Formula; Symmetry; System; Theory; Chemical isomer shift of tin relative to SnO2 or CaSnO3 [mm/s]; Quadrupolar splitting for Sn [mm/s]; V_zz at the Sn nucleus [×10²¹ V/m²]; EFG asymmetry parameter η at the Sn site
La2Au4ZnSn; No. 164; 119Sn Mössbauer spectroscopy; DFT-r2SCAN; 1.88; 0.64; -7.73; 0.00